DFT results

Formula & Symmetry & Case & Method & Remark & Result \\
\hline
MoReS3Se & P3m1 & +3% biaxial strain in the (0001) plane, other dimensions held & r²SCAN & - & density of states within about 0.2 eV of the Fermi level 0.579 states/eV per atom \\
monoclinic Ni$_{3}$Pd$_{2}$CoFe$_{2}$ & C2/m, #12 & - & EAM (force field) & without LO-TO splitting & highest zone-center phonon 286 cm-1 \\